Crystal  Space group  Case  Method  Result
IrIn2  I4/mcm  -  mBEEF  electronic DOS in a window of about ±0.2 eV centered on the Fermi energy 0.475 states/eV per atom
barium thioaluminate(100) slab  I422  15.3 Å film  HSE06  specific surface energy 0.21 J/m2
MnTa₂F₁₂  -  neutral vacancy on the fluorine sublattice (site 6 of 6) in a sheet, 30-atom cell, from the pure elements  r²SCAN  formation energy 5.70 eV
AuZn(001) slab  P2₁3  10.0 Å film  PBEsol  specific surface energy 0.98 J/m2
Al₂Se₂Te  Immm  -  PBEsol  Debye temperature (elastic) 290.0 K
InSb2O4Br  P4/mmm  neutral In vacancy, 32-atom cell, from the pure elements  r²SCAN  formation energy 6.28 eV
Ca₂Mn₂CuNiAs₄  I2₁2₁2₁  -  N12  net magnetization 0.65 μB per atom
Nb₂IrAl₃(101̄0) slab  P6₃/mmc  8.9 Å film  CHGNet 0.3.0 (machine-learned potential)  specific surface energy 1.08 J/m2
NaPt3O4  Pm-3n  C substituting for O, 1 in 16  PBEsol  electronic DOS in a window of about ±0.4 eV centered on the Fermi energy 0.245 states/eV per atom
lithium chloride  F4̄3m  neutral vacancy on the chlorine sublattice, 54-atom cell, Cl-rich  PET-OMat-S (machine-learned potential)  formation energy 3.46 eV
La₂PdNi₃As₄  P4̄m2  neutral vacancy on the lanthanum sublattice, 30-atom cell, from the pure elements  PBEsol  formation energy 4.71 eV
Ag4Al3  R3m  (11-20) surface, 7.3 Å film  r²SCAN  specific surface energy 0.99 J/m2
La2YScO6  P21/c  -  PBEsol  m_h* (harmonic average over directions) 1.786 m₀; ΔE_mix vs. Pnma LaScO₃ and Pnma LaYO₃ 11.75 meV/atom
Sr₂Pd₅Au₅  Pmmm  substitutional indium on the gold site (12-fold site), 1 in 10  MS-B86bl  electronic DOS in a window of about ±0.4 eV centered on the Fermi energy 0.426 states/eV per atom
Co2PdNi  P-6m2  -  PET-OMat-S (machine-learned potential)  softest optical mode frequency at q = 0 (negative if unstable) 50.08 cm-1
HfTi4MoN6  C2/m  (110) surface, 8.6 Å film  r²SCAN+rVV10  E_vac − E_F 3.10 eV